Relaxed structures from a DFT study of an extra O atom in amorphous Ru50Ti50

They can include metastable forms, forms that only their symmetry keeps from distorting, and reference structures, such as a clean host or a free molecule. Many lattices were held, and may come from another functional. Learned potentials proposed many of the starting structures, and made any amorphous part.

A cell of the glass after its guest was taken out (50 Ru and 50 Ti atoms), relaxed in r2SCAN:
100
Lattice="11.1398 0.6372 0.0832 0.635 11.9164 0.3744 0.082 0.363 11.4654" pbc="T T T"
Ru 10.817 2.99 0.648
Ru 6.182 5.004 0.551
Ti 11.712 12.338 0.707
Ti 2.296 1.643 0.758
Ru 5.273 9.658 0.878
Ru 1.907 4.184 1.137
Ti 10.518 5.555 1.467
Ru 4.39 2.883 1.551
Ru 2.874 10.72 1.681
Ti 5.365 12.113 1.733
Ti 1.523 6.703 1.829
Ru 10.027 8.294 1.824
Ru 9.723 11.284 1.84
Ru 8.441 4.317 1.863
Ru 3.918 5.738 2.02
Ru 6.944 1.057 2.168
Ti 7.984 6.798 2.222
Ti 9.319 2.037 2.34
Ti 3.556 8.336 2.597
Ti 7.593 10.125 2.606
Ru 5.904 7.66 2.813
Ti 0.557 9.454 2.838
Ti 6.027 4.239 2.938
Ti 0.748 2.698 2.976
Ru 3.006 0.928 3.171
Ru 0.921 11.973 3.191
Ru 5.121 10.275 3.481
Ti 3.334 3.483 3.737
Ru 1.338 5.163 3.777
Ti 5.424 1.413 4.153
Ti 9.53 4.677 4.203
Ti 10.47 7.405 4.173
Ti 2.684 10.51 4.201
Ru 7.683 2.925 4.302
Ru 7.283 5.743 4.535
Ru 1.776 7.977 4.545
Ru 9.71 9.753 4.462
Ti 4.385 6.08 4.613
Ti 8.994 12.248 4.618
Ru 10.419 2.326 4.77
Ti 7.263 8.306 4.866
Ru 7.025 10.997 5.067
Ti 1.945 1.02 5.418
Ti 4.437 8.653 5.387
Ru 4.501 11.302 5.847
Ti 11.341 11.641 5.837
Ti 0.583 3.502 5.878
Ti 5.971 3.829 5.977
Ru 2.844 4.615 6.021
Ru 4.065 2.223 6.217
Ru 0.404 5.936 6.274
Ru 6.915 1.369 6.555
Ti 8.955 2.666 6.681
Ru 5.917 6.837 6.695
Ru 8.927 7.748 6.724
Ru 2.159 10.111 6.678
Ti 11.346 8.957 6.844
Ti 8.705 10.268 6.759
Ru 2.863 7.261 6.859
Ti 8.284 5.446 7.065
Ru 0.405 1.175 7.237
Ru 6.304 9.388 7.229
Ti 5.944 11.827 7.75
Ti 4.215 5.29 7.904
Ru 9.9 12.095 7.906
Ti 2.27 2.799 8.055
Ti 3.992 9.537 8.095
Ru 10.348 4.372 8.223
Ru 3.496 11.981 8.367
Ti 5.08 2.509 8.539
Ru 1.733 5.391 8.501
Ru 7.506 3.478 8.679
Ti 10.342 6.804 8.811
Ti 1.008 10.758 8.904
Ti 7.594 7.984 8.998
Ti 1.86 7.854 9.128
Ti 7.362 1.048 9.207
Ru 4.967 7.591 9.192
Ru 10.365 9.263 9.185
Ru 8.029 10.474 9.195
Ti 10.191 2.141 9.395
Ti 6.295 5.413 9.712
Ru 1.529 1.32 9.99
Ru 3.492 3.61 10.133
Ti 5.838 10.271 10.059
Ru 4.429 0.953 10.33
Ti 0.832 4.033 10.345
Ti 8.947 4.562 10.551
Ru 9.959 11.567 10.626
Ti 3.233 10.929 10.752
Ti 3.366 5.925 10.881
Ru 0.507 6.657 10.958
Ru 8.759 6.99 11.13
Ti 6.216 2.867 11.306
Ru 8.54 2.019 11.378
Ru 2.974 8.46 11.454
Ti 8.5 9.438 11.491
Ti 11.604 9.877 11.537
Ti 5.687 7.706 11.627
Ru 7.5 11.777 11.763
